Simulation summary

- NiPtSi in P4$_{2}$/mmc: HSE06 (remark: without LO-TO splitting) maximum zone-center phonon frequency (no LO-TO splitting) 438 cm-1
- In$_{2}$Au$_{3}$Ni in P$\bar{3}$m1: HSE06 (remark: without LO-TO splitting) maximum zone-center phonon frequency (no LO-TO splitting) 157 cm-1
- RuMnNb$_{2}$ in Fm$\bar{3}$m: PET-OMat-S (machine-learned potential) (remark: without LO-TO splitting) maximum zone-center phonon frequency (no LO-TO splitting) 201 cm-1
- spinel TiS$_{2}$: PET-OMat-S (machine-learned potential) (remark: without LO-TO splitting) maximum zone-center phonon frequency (no LO-TO splitting) 355 cm-1